Computed values

With transition-state theory on optB88-vdW//r²SCAN+rVV10, we obtain for trimethylindium adsorbed on a full inhibitor layer of (dimethylamino)trimethylsilane (bound by SiMe3(NMe2) + H* → SiC3H9* + C2H7N; 2.7 per nm²), less one molecule per cell, on amorphous Al2O3 with 7.2 OH per nm² (1.11 nm² cell) (remark: not checked against measurements; one patch of a glass that a learned potential made; the slab has a lower form; with estimated vibrations) an Arrhenius desorption activation energy of the intact molecule at 250 °C of 1.33 eV, a log10(k_des/s⁻¹) for molecular desorption at 150 °C of 4.0, a log10(k_des/s⁻¹) for molecular desorption at 250 °C of 7.1 and a log10(k_des/s⁻¹) for molecular desorption at 350 °C of 9.1.